DFT results

According to r2SCAN meta-GGA, the In-N pair (In(Hf)–N(O)) in monoclinic hafnium(IV) oxide (charge +4, at a 3-fold site of O, C1 symmetry) (remark: the structure may be metastable in r2SCAN) has a mean distance from N to 2 O neighbours (for the defect's N) of 1.268 Å and a net spin moment of 0 μB.
At the transition-state theory on optB88-vdW//r²SCAN+rVV10 level, the reaction Hf(NMe2)4 → Hf(NMe2)3* + NMe2* (Hf(NMe2)4 = tetrakis(dimethylamido)hafnium) at a full inhibitor layer of acetylacetone (enol) (bound by Hacac → C5H7O2* + ½ H2; 3.3 per nm²) on bare Mo(110) (1.54 nm² cell, gas at 10 Pa) (remark: not checked against measurements; from a constrained structure, not a true saddle; the final products' energy is unknown; the inhibitors move aside, over an unknown barrier; with estimated vibrations) shows a log10 of the net rate per site in s⁻¹, ignoring competing reactions (150 °C) of -55.5, a log10 of the net rate per site in s⁻¹, ignoring competing reactions (250 °C) of -46.1 and a log10 of the net rate per site in s⁻¹, ignoring competing reactions (350 °C) of -39.7.
At the HSE06 hybrid DFT level, a missing N atom near the SiO2-on-Si3N4 interface (6.2 Å into the amorphous Si3N4 from interface 2, at a site bonded to 3 Si, Fermi level at the VBM of amorphous Si3N4, against N2 molecules) (remark: one site in one model; not converged with the cell's size; not checked against measurements) shows a formation energy (charge -4) of 17.66 eV.
At the RPBE//rev-vdW-DF2 level, HCHO adsorbed on Si-terminated hexagonal MoSi2(10-11) (remark: the same calculation in rev-vdW-DF2 missed its lab check) shows an adsorption energy (negative if bound) of -1.35 eV and a formation energy (against CH4(g), H2O(g) and H2(g)) of 1.02 eV.
According to ωB97M-V//ωB97X-D3(BJ), e + MoCl4Br → Br + MoCl4+ + 2e (dissociative ionization, gas phase) (remark: not checked against measurements) has a thermochemical threshold energy at 0 K of 9.97 eV.
At the HSE06 on r²SCAN geometries level, an O atom (bonded to 1 In, 2 Ga and 1 Zn; 3.53 Å from the defect) at an O vacancy holding one H (charge -1; as H on metal; the missing O was bonded to 3 In and 1 Ga; nearest metals In at 1.6 Å, In at 1.8 Å, In at 2.2 Å, Zn at 3.5 Å and Ga at 3.6 Å) in amorphous InGaZnO4 (remark: such values missed their lab check; a learned potential made the glass; metals trap two of the electrons, and in HSE06 such forms are almost never as stable as charge +1) shows a quadrupole coupling C_Q of ¹⁷O of -2.46 MHz.
According to ωB97M-V/SMD//B3LYP-D4, the aqueous cleavage of the Si-Si bond of Si(SiH3)(OH)2-SiH3 (a cluster model of silicon) by OH⁻ (3 further explicit waters, etchant at 1 mol/L, associative path) (remark: this method missed its lab check) has a Gibbs energy of the reactant complex relative to the separated reactants (25 °C) of -10.8 kJ/mol, a Gibbs energy of the first transition state relative to the separated reactants (Si-O forms, 25 °C) of 33.4 kJ/mol, a Gibbs energy of the first intermediate relative to the separated reactants (adduct, 25 °C) of 8.1 kJ/mol, a Gibbs energy of the second transition state relative to the separated reactants (Si-Si breaks, 25 °C) of 10.3 kJ/mol, a Gibbs energy of the second intermediate relative to the separated reactants (with the bond broken and a new group on the center, 25 °C) of -27.8 kJ/mol and a Gibbs energy of the third transition state relative to the separated reactants (H transfer, 25 °C) of -15.8 kJ/mol.
At the HSE06+D3(BJ) level, an O vacancy near the interface of amorphous HfO2 on monolayer WS2 (4.2 Å into the amorphous HfO2 from interface 1, at a site bonded to 3 Hf) (remark: one site in one model; one charge is only metastable; a lower structure may be missing; this method missed its lab check; includes rebonding) shows a mass-weighted displacement ΔQ between the charge states (+2/0) of 13.9 amu^½ Å.
According to HSE06 hybrid DFT, cubic ZrNi2 [Fd-3m, cubic] (r2SCAN structure) (remark: the lattice has imaginary phonons at 295 K in one or more functionals) has a mean Fermi velocity of 3.55 ×10⁵ m/s.
According to TASK on r²SCAN geometries, the intrinsic stacking fault on (111) in CdSe [F-43m] (repeated every 50 Å) (remark: not checked against measurements) has a calculated band gap without the fault of 2.027 eV.
According to B2GP-PLYP-D3(BJ)//ωB97X-D3(BJ), the gas-phase dissociative ionization e⁻ + BF3(SMe2) → BF3 + Me2S⁺ + 2 e⁻ (remark: not checked against measurements) has a thermochemical threshold energy at 0 K of 8.90 eV.
At the DD-PBE0 on HSE06 geometries level, As on Si's site next to interstitial C in 4H-SiC [P63mc] (4H polytype, charge 0, spin 1/2, on the hexagonal site of Si, about Cs symmetry, nucleus: C with 1 C at 1.40 Å, 1 As at 1.77 Å and 3 Si at 1.98 to 2.22 Å, part of the defect and with the most spin) shows an isotropic ¹³C hyperfine coupling a of 36.4 MHz, an axial ¹³C hyperfine coupling b (A∥ = a + 2b) of 44.0 MHz and a net spin on the atom (in its Voronoi cell) of 0.468 electrons.
According to PBEsol on HSE06 geometries, the O-O pair (O(i)–O(i)) in alpha-quartz silicon(IV) oxide (charge 0, spin 1, about C1 symmetry) (remark: such values missed their lab check; not corrected for spin contamination; values under 150 MHz may be the supercell's) has a zero-field splitting D (spin-spin part only) of 50273 MHz and a size of the zero-field splitting E (spin-spin part only) of 54 MHz.
According to r²SCAN with semicore states, a-In–Ga–Zn–O with cation ratio In:Ga:Zn = 1:1:2 (defect-free) (remark: such values missed their lab check; a learned potential made the glass) has a mean size of the quadrupole coupling C_Q of ⁶⁷Zn (highest of 6 quenched samples) of 24.5 MHz, a scatter (1σ) of the mean size of the quadrupole coupling C_Q of ⁶⁷Zn (over 6 quenched samples) of 1.3 MHz, a mean size of the quadrupole coupling C_Q of ⁷¹Ga (mean over 6 quenched samples) of 17.1 MHz, a mean size of the quadrupole coupling C_Q of ⁷¹Ga (lowest of 6 quenched samples) of 14.6 MHz, a mean size of the quadrupole coupling C_Q of ⁷¹Ga (highest of 6 quenched samples) of 18.5 MHz and a scatter (1σ) of the mean size of the quadrupole coupling C_Q of ⁷¹Ga (over 6 quenched samples) of 1.4 MHz.
According to HSE06 hybrid DFT, the Cl-vacancy pair (Cl(O)–Vac(O)) in alpha-aluminum(III) oxide (in the lowest form on its migration path) (remark: a rival form or path lies close; the pair may not be bound; not checked against measurements) has a relaxation volume (charge +3, Fermi level at the valence band top) of 17.7 Å³ and a relaxation volume (charge +3, Fermi level at the conduction band bottom) of 42.3 Å³.
At the ωB97M-V/SMD//B3LYP-D4 level, the first transition state in the aqueous cleavage of the Si-N bond of Si(NH2)3-NH2 (a cluster model of silicon nitride) by HF with H3O⁺ (3 further explicit waters, etchant at 1 mol/L, its parts already together, associative path; at this point: Si-O forms) shows a Si-N Wiberg bond order (bond to the leaving group) of 0.60, an intrinsic atomic orbital charge on the central Si of 1.80 e, an intrinsic atomic orbital charge on the leaving N of -0.82 e and a Si-O Wiberg bond order (forming bond) of 0.06.
According to r2SCAN meta-GGA, an O atom (neighbours Ga at 1.82 Å (which has 4 O), Ga at 1.84 Å (3 O), Zn at 2.03 Å (4 O); 3.14 Å from the defect) at an O vacancy holding one H (charge 0; as H on metal; the missing O was bonded to 3 Ga; nearest metals Ga at 1.6 Å, Ga at 1.9 Å, Ga at 2.1 Å, Ga at 3.6 Å and Ga at 3.6 Å) in non-crystalline Ga-Zn oxide of metal composition Ga:Zn = 2:1 (remark: a learned potential made the glass; this form is never the stable one in HSE06) has a net s spin on the atom (in its PAW sphere) of 0.003 electrons and a net p spin on the atom (in its PAW sphere) of 0.046 electrons.
At the rev-vdW-DF2 level, Al(C2H5)2Cl* on Al/Ni-terminated NiAl(110) (remark: this method missed its lab check on binding energies) shows a harmonic free energy of adsorption at 10 Pa (200 °C) of 0.01 eV, a harmonic free energy of adsorption at 10 Pa (300 °C) of 0.28 eV and a harmonic free energy of adsorption at 10 Pa (400 °C) of 0.55 eV.
According to r²SCAN + T-matrix and Boltzmann transport, substitutional As on the Ga site in β-gallium sesquioxide [C2/m, monoclinic] (octahedral Ga site, neutral, 1e20 defects/cm³) (remark: this method missed its lab check; the longest shear waves are probably too slow) has a mean phonon-defect scattering rate from the force-constant change alone (1 THz) of 0.14 ns⁻¹.
At the ωB97M-V//ωB97X-D3(BJ) level, the product complex of the gas-phase protolysis RhCl(PF3)2 + HI → RhI(PF3)2 + HCl (singlet) (remark: not checked against measurements) shows an enthalpy at 298 K relative to the separated reactants of -103.6 kJ/mol.
According to HSE06 hybrid DFT, the vacancy-H pair (Vac(N)–H(i)) in β-trisilicon tetranitride (charge -3, spin 1/2, on the N site with 3 Si at a mean 1.74 Å, about Cs symmetry, nucleus: H with 1 Si at 1.57 Å, part of the defect, 1.57 Å from the atom with the most spin) has an isotropic ¹H hyperfine coupling a of -11.9 MHz, an axial ¹H hyperfine coupling b (A∥ = a + 2b) of 3.35 MHz, a net spin on the atom (in its Voronoi cell) of 0.015 electrons and a net s spin on the atom (in its PAW sphere) of -0.003 electrons.
According to rev-vdW-DF2, O in place of one Al atom in the top plane of the Al/Rh-terminated RhAl(110) surface (O relaxes off the site) (remark: metastable, as the impurity lies lower away from the site) has a height of O above the clean surface's top atoms of 0.62 Å, a displacement of O from the lattice site of 1.65 Å, a distance from O to the nearest Al of 1.75 Å, a Bader charge of O of -1.19 e and a largest displacement of a host atom of 0.21 Å.
At the optB88-vdW//rev-vdW-DF2 level, Zn(N(CH3)2) adsorbed on W(110) (remark: the same calculation in rev-vdW-DF2 missed its lab check) shows a formation energy (against Zn(s), CH4(g), NH3(g) and H2(g)) of 0.50 eV.
At the optB88-vdW//rev-vdW-DF2 level, NiI2_ads on nickel (111) (remark: the same calculation in rev-vdW-DF2 missed its lab check on binding energies) shows a harmonic free energy of adsorption at 10 Pa (200 °C) of -2.68 eV, a harmonic free energy of adsorption at 10 Pa (300 °C) of -2.41 eV and a harmonic free energy of adsorption at 10 Pa (400 °C) of -2.14 eV.